Calculated properties

We ran PBEsol on tetragonal Tl2TeCl4IBr (No. 79) and found that its excess enthalpy over a mechanical mixture of I4/m Tl2TeCl4I2 and I4/m Tl2TeCl4Br2 is 2.667 meV atom⁻¹ and its hole conductivity effective mass (directional harmonic mean) is 1.669 m0.